DFT results

Calculations on the aqueous cleavage of the Si-Br bond of SiH3-Br by HF (3 further explicit waters, etchant at 1 mol/L, associative path) with r2SCAN-D4/SMD//B3LYP-D4 (remark: this method missed its lab check) yield a Gibbs free energy barrier at 25 °C (largest rise from the reactants or any preceding minimum) of 23.9 kJ mol⁻¹ and a common logarithm of the transition-state theory (TST) rate per bond per second in 1 molar etchant at 25 °C of 8.6.